[DFT-r2SCAN] 3R-CuO2Rh: density = 7.04 g/cm³, energy above competing phases = -36 meV/atom, cohesive energy = 4.56 eV/atom
[DFT-r2SCAN] ZrPdSb (Pnma), (112) surface: surface energy = 1.16 J/m2
[ensemble Monte Carlo (on r²SCAN's valleys corrected by HSE06)] Cu2SiSe3 (Cc): mean velocity of electrons over their first 50 nm at 100 kV/cm = 2.15 10⁷ cm/s, drift velocity of electrons at 100 kV/cm = 0.59 10⁷ cm/s
[DFT-r2SCAN] yttrium zinc sulfide Y4ZnS3 (I4/mmm): shear modulus = 52 GPa, Young's modulus = 130 GPa
[DFT-r2SCAN] Ba2CaMg2O16Si4Sr3 (P3m1): bulk modulus = 111 GPa
[DFT-r2SCAN] HfZr3N4 (R-3m), (01-15) surface: surface energy = 1.95 J/m2
[r²SCAN+rVV10] AsSe2(11-1) (P2_1): surface energy = 0.24 J/m2
[DFT-r2SCAN] B4CY2(112) (Immm): work function = 3.02 eV